First-principles data

## BaCuSnSe4 [I4mm]
PBE+D3 results
mean density of states in a window of roughly ±0.2 eV centred on E_F: 0.600 states/eV per atom

## full-Heusler LiIrGa2
PBE+SOC results
mean density of states in a window of roughly ±0.2 eV centred on E_F: 0.420 states/eV per atom
Fermi velocity averaged over the Fermi surface: 7.240 10⁵ m/s

## TaGa3 [I4/mmm], pressure: 6 GPa
PW91 results
mean density of states in a window of roughly ±0.2 eV centred on E_F: 0.189 states/eV per atom

## Hf2ZrTiN4 [C2/m], sheared by +4.5% between the [001] and [010] axes
PBEsol results
mean density of states in a window of roughly ±0.2 eV centred on E_F: 0.354 states/eV per atom
elastic strain energy: 12.06 meV per atom
shear stress: 7.736 GPa

## Heusler MnCo2Si, pressure: 7.5 GPa
r2SCAN results
mean density of states in a window of roughly ±0.2 eV centred on E_F: 0.266 states/eV per atom
Fermi velocity averaged over the Fermi surface: 5.893 10⁵ m/s
spin polarization near the Fermi level: 99.95 %
highest spin moment of any atom: 3.016 μ_B
experimental value: MnCo2Si (L21, Fm-3m) at ambient pressure: ordered moment = 3.6 μB (for Mn)

## CoNiSi4 [R-3m], +4.5% uniaxial strain along [0001]
revTPSS results
mean density of states in a window of roughly ±0.2 eV centred on E_F: 0.205 states/eV per atom

## TiOsP [P-62m], -3% (10-10) biaxial strain
PBE results
remark: doubtful: the average over energy may be far from the value at the Fermi level itself, and can even change the other way
mean density of states in a window of roughly ±0.2 eV centred on E_F: 0.706 states/eV per atom

## bcc cesium
PBE+D4 results
mean density of states in a window of roughly ±0.2 eV centred on E_F: 1.253 states/eV per atom
Fermi velocity averaged over the Fermi surface: 5.611 10⁵ m/s

## In2PbGeI2, 2D sheet
PW91 results
mean density of states in a window of roughly ±0.2 eV centred on E_F: 0.508 states/eV per atom

## Li2NiAlO4 [C2/m], +1.5% biaxial strain in the (001) plane
PBEsol results
mean density of states in a window of roughly ±0.2 eV centred on E_F: 0.213 states/eV per atom
spin polarization near the Fermi level: 99.82 %
highest spin moment of any atom: 0.734 μ_B
elastic strain energy: 2.685 meV per atom
average of the two in-plane principal stresses (tension taken as positive): 3.764 GPa

## Pd2Au3Cu2Si3 [P2/m]
PBEsol results
remark: doubtful
mean density of states in a window of roughly ±0.2 eV centred on E_F: 0.303 states/eV per atom

## NaFeAs [P4/nmm], +2.4% biaxial strain in the (001) plane
PBE results
mean density of states in a window of roughly ±0.2 eV centred on E_F: 0.487 states/eV per atom

## niobium monosulfide [P-6m2]
WC results
mean density of states in a window of roughly ±0.2 eV centred on E_F: 0.603 states/eV per atom
Fermi velocity averaged over the Fermi surface: 5.790 10⁵ m/s

## Ge3C [P63mc], +0.75% (0001) biaxial strain
GFN1-xTB (tight binding) results
mean density of states in a window of roughly ±0.2 eV centred on E_F: 0.124 states/eV per atom
elastic strain energy: 1.122 meV per atom
average of the two in-plane principal stresses (tension taken as positive): 1.263 GPa

## Ti2CN [Pmm2], +1.2% (100) biaxial strain
r2SCAN results
mean density of states in a window of roughly ±0.2 eV centred on E_F: 0.639 states/eV per atom
Fermi velocity averaged over the Fermi surface: 2.434 10⁵ m/s
elastic strain energy: 4.855 meV per atom
average of the two in-plane principal stresses (tension taken as positive): 6.341 GPa

## YGa3N4 [Pmmm]
PW91 results
remark: doubtful
mean density of states in a window of roughly ±0.2 eV centred on E_F: 0.062 states/eV per atom

## VSnSe4 [P3m1], -3% biaxial (0001) strain at constant perpendicular cell length
PBE+D3(BJ) results
mean density of states in a window of roughly ±0.2 eV centred on E_F: 0.362 states/eV per atom
spin polarization near the Fermi level: 58.91 %
highest spin moment of any atom: 1.215 μ_B
elastic strain energy: 18.77 meV per atom
average of the two in-plane principal stresses (tension taken as positive): -4.707 GPa

## Mn3Fe3Ni2 [P4mm]
LDA results
mean density of states in a window of roughly ±0.2 eV centred on E_F: 1.342 states/eV per atom
spin polarization near the Fermi level: 9.75 %
highest spin moment of any atom: 1.768 μ_B

## CdIn2GeO6 [P-6m2], in the unit cell of ZnIn2GeO6
LDA results
mean density of states in a window of roughly ±0.2 eV centred on E_F: 0.090 states/eV per atom

## hexagonal nickel monosulfide
r2SCAN results
mean density of states in a window of roughly ±0.2 eV centred on E_F: 0.595 states/eV per atom

## Ca2FeMoBi4 [P-4m2], at 6 GPa
PBE results
mean density of states in a window of roughly ±0.2 eV centred on E_F: 0.578 states/eV per atom
spin polarization near the Fermi level: -14.94 %
highest spin moment of any atom: 2.369 μ_B

## InBNSb [Cm]
optB88-vdW results
mean density of states in a window of roughly ±0.2 eV centred on E_F: 0.352 states/eV per atom
Fermi velocity averaged over the Fermi surface: 6.458 10⁵ m/s

## HfTiN [Pmn21], +1.2% (010) biaxial strain
PBE results
mean density of states in a window of roughly ±0.2 eV centred on E_F: 0.466 states/eV per atom

## CrMoN2 [P-3m1], under uniaxial strain of +2.25% in the [1-100] direction
PBEsol results
mean density of states in a window of roughly ±0.2 eV centred on E_F: 0.669 states/eV per atom
Fermi velocity averaged over the Fermi surface: 4.358 10⁵ m/s
elastic strain energy: 7.068 meV per atom
σ (uniaxial, tension positive): 11.16 GPa